Formula & Space group & Functional & N(E) within ~0.4 eV of EF [states/eV per atom] \\
\hline
rock-salt HfN & - & r2SCAN+SOC & 0.289 \\
Mo8WTa3 & #71 & GGA-PBEsol & 0.489 \\